Calculated properties

| Compound | System | Theory | Remark | Electric quadrupole coupling constant C_Q of the O-17 nucleus [MHz] |
|---|---|---|---|---|
| amorphous In-Ga oxide (In:Ga = 1:5) | O atom (bonded to 3 Ga; 3.17 Å from the defect) at interstitial H (charge +1; as a hydroxyl; nearest metals Ga at 2.3 Å, Ga at 2.6 Å, Ga at 2.8 Å, Ga at 2.8 Å and Ga at 2.8 Å) | HSE06 on r2SCAN geometries | such values missed their lab check; a learned potential made the glass | 5.91 |